Ni3CuN (Pm-3m) by LDA => density of states within about 0.2 eV of the Fermi level 0.992 states/eV per atom